Simulation summary

Formula  System  Functional  HOMO energy relative to the vacuum level on the atom's side [eV]  Lowest unoccupied eigenvalue aligned to the electrostatic vacuum potential on the atom's side [eV]
single Sr atom on freestanding 1H-MoS2 monolayer with two adjacent S column vacancies (four S atoms missing)  adsorption minimum, periodically repeated 77-atom sheet  HSE06+rVV10 on r2SCAN+rVV10 geometries  -5.08  -4.01